First-principles data

the dissociation of adsorbed Al(hfac) into adsorbed Al and adsorbed hfac on Rh(100) (hfac: hexafluoroacetylacetonate) was studied in r2SCAN+rVV10//rev-vdW-DF2 (remark: the same calculation in rev-vdW-DF2 missed its lab check; a lower path, on which other bonds change too, may exist), where its energy barrier for the surface reaction from the adsorbed initial state equals 1.53 eV. Within rev-vdW-DF2, the reaction MoH2Cp2* → MoHCp2* + H* on Mo(110) precovered with 1.1 (Cp) per nm² (lateral cell area: 1.75 nm²) (remark: this method missed its lab check on clean surfaces' barriers; an adsorbate's ring lies on the surface, and has nearly left its metal; it may split as it lands) is found to have an energy barrier for the surface reaction from the adsorbed initial state of 0.13 eV. Within rev-vdW-DF2, O2* → 2 O* on Cp-precovered Ir(111) (1.9 Cp/nm²) (lateral cell area: 1.61 nm²) (remark: this method missed its lab check on clean surfaces' barriers; an adsorbed state may be short-lived; the layer has a lower arrangement that the search missed) is found to have an energy barrier for the surface reaction from the adsorbed initial state of 0.06 eV. the reaction N2H4* → NH2NH* + H* on Ru(0001) precovered with 2.0 TMM per nm² (1.02 nm² cell, tmm: trimethylenemethane) was studied in optB88-vdW//rev-vdW-DF2 (remark: the same calculation in rev-vdW-DF2 missed its lab check on clean surfaces' barriers), where its energy barrier for the surface reaction from the adsorbed initial state equals 0.77 eV, its ETS − E(separately adsorbed products) equals 1.61 eV and its transition-state energy relative to that on the clean surface, both referenced to the gas phase equals 0.24 eV.